Compound  Symmetry  Case  lab value  Theory  Remark  Result
Au1 Hf2 Pd2  -  thin (001)-oriented layer, ≈10-Å-thick layer with the outermost Au substituted by Ag, indices in the ordered crystal's lattice basis  -  PBEsol  -  D(E) averaged from about 0.2 eV below to about 0.2 eV above E_F 0.786 states/eV per atom
cubic As1 Np1  Fm-3m, No. 225  (001)-oriented surface, d_slab = 14.3 Å  -  PBEsol+SOC  -  D(E) averaged from about 0.2 eV below to about 0.2 eV above E_F 2.901 states/eV per atom; max. atomic spin moment m_s 3.257 μB; max. abs. orbital moment on a single atom 3.840 μB
rhombohedral Ag1 Cr1 Te2  R-3m, No. 166  (10-10)-oriented surface, d_slab = 5.7 Å  -  PBEsol  -  net magnetic moment μ 0.82 μB/atom
rhombohedral N1 Ti3  R-3c, No. 167  vanadium on the Ti site, 1/24 substitution  -  PBEsol  -  D(E) averaged from about 0.4 eV below to about 0.4 eV above E_F 0.792 states/eV per atom
Zn5S2SeTe2  R3m  neutral S vacancy (site 2 of 2), 40-atom cell, from the pure elements  -  PBEsol  -  formation energy E_f 3.66 eV
tetragonal Br2 Cl4 Cs2 Te1  I4/mmm, No. 139  (100)-oriented surface, d_slab = 15.1 Å  -  LDA  -  ionization potential (IP) 6.48 eV
trigonal Ag5 In3  P3m1, No. 156  neutral vacancy on the Ag sublattice (VAg) (site 4 of 5), 32-atom supercell, Ag-rich conditions  -  HSE06  doubtful: it includes the strain energy of another functional's geometry  formation energy E_f 0.57 eV
monoclinic Al1 Ga1 N4 Sc2  Pm, No. 6  -  -  r2SCAN+D3(BJ)  -  calculated largest gap near E_F 3.058 eV; calculated energy gap between occupied and unoccupied states 3.058 eV
tetragonal Al3 Co2 Ru1  P4/mmm, No. 123  Pt on the Ru site (PtRu), 1/4 substitution  -  r²SCAN  -  unit-cell edge length a 2.896 Å; c lattice constant 8.620 Å; average distance from the impurity site to the 8 nearest atoms 2.580 Å; relative change in mean atomic volume 0.375 %
tetragonal Ag1 La4 Zn3  P4/mmm, No. 123  Zr on the La site (ZrLa) (next to 4 Ag, 6 La and 4 Zn), 1/16 substitution  -  MVS  -  D(E) averaged from about 0.4 eV below to about 0.4 eV above E_F 0.904 states/eV per atom
tetragonal Pb4 S1 Se4 Sn1  I4/m, No. 87  (100)-oriented surface, d_slab = 19.1 Å  -  N12-SX  -  ionization potential (IP) 4.54 eV
Ti3Ta2NbGe4  Amm2  -  -  OFR2  doubtful: it includes the strain energy of another functional's geometry  enthalpy of mixing ΔH_mix from the Amm2 end members Ti3Ta3Ge4 and Ti3Nb3Ge4 -8.110 meV per atom
tetragonal Au2 In1 Pd1  I-4m2, No. 119  Mg on the In site (MgIn), 1/8 substitution  -  r2SCAN+SOC  -  D(E) averaged from about 0.4 eV below to about 0.4 eV above E_F 0.325 states/eV per atom
tetragonal Cr1 Fe1 Nb1 Ta1  P4mm, No. 99  (110)-oriented surface, d_slab = 4.3 Å  -  PBEsol  -  net magnetic moment μ 0.36 μB/atom
rhombohedral Se1 Zn1  R3m, No. 160  (11-20)-oriented surface, d_slab = 8.0 Å  Se1 Zn1 (F-43m): electron affinity 4.09 eV (300 K)  PBEsol  -  conduction band minimum below the vacuum level 3.73 eV
Al1 Au6 Pd2  -  thin (100)-oriented layer, ≈14-Å-thick layer with the outermost Au substituted by Pt, indices in the ordered crystal's lattice basis  -  PBEsol  -  average nearest-neighbor distance 2.622 Å; vertical distance between the top and bottom atoms 12.14 Å; nearest-neighbour separation between a substitutional atom and the host film 2.443 Å
Heusler NbCo2Al  -  Cu on the Co site (CuCo), dopant: Cu, 6.25%  -  r2SCAN+rVV10  -  D(E) averaged from about 0.4 eV below to about 0.4 eV above E_F 0.273 states/eV per atom; degree of spin polarisation around E_F 33.86 %; total spin magnetic moment of the cell 16.35 μB; max. atomic spin moment m_s 1.284 μB
monoclinic S1 Se5 Sn6  C2/m, No. 12  (010)-oriented surface, d_slab = 12.6 Å  -  r²SCAN  -  surface formation energy 0.14 J/m2
Ga2Al3As3Sb2  Imm2  -  -  r2SCAN+SOC  -  directionally averaged hole effective mass (harmonic mean) 0.168 m_0
tetragonal As1 Ta1  I4_1md, No. 109  Sb on the Ta site (SbTa), 1/18 substitution  -  r²SCAN  -  unit-cell edge length a 3.465 Å; c lattice constant 11.79 Å; average distance from the impurity site to the 6 nearest atoms 2.764 Å; relative change in mean atomic volume 1.896 %
bcc Fe  Im-3m, No. 229  (110)-oriented surface, d_slab = 5.9 Å  Fe (bcc, Im-3m): mean surface energy 2.1 J/m²  MEAM (force field)  -  surface formation energy 2.35 J/m2
monoclinic Ag1 Ba1 In1 P2  C2/m, No. 12  -  -  PET-OMat-S (machine-learned potential)  -  Voigt–Reuss–Hill shear modulus 12.51 GPa; E_VRH 34.08 GPa; Hill-averaged Poisson ratio 0.362; longitudinal sound velocity v_l (polycrystalline) 3.352 km/s; transverse elastic wave velocity in the polycrystal 1.556 km/s; Debye temperature (elastic) 173.7 K
triclinic Cu1 Gd3 O6  P-1, No. 2  (110)-oriented surface, d_slab = 8.8 Å  -  r²SCAN  -  net magnetic moment μ 2.10 μB/atom
TiSi2  P3212  Cr substituting for Si, 1 in 18  -  HSE06  -  D(E) averaged from about 0.4 eV below to about 0.4 eV above E_F 0.359 states/eV per atom